1. ZnNiB2O5 (P-1): DFT (PBEsol) net moment 0.00 μB per atom
2. SrMg30B42 (P-62m): r2SCAN meta-GGA net moment 0.00 μB per atom
3. MgTi6Ru7 (R-3): r2SCAN meta-GGA net moment 0.00 μB per atom
4. ReSbO5 (I-4): r2SCAN meta-GGA net moment 0.00 μB per atom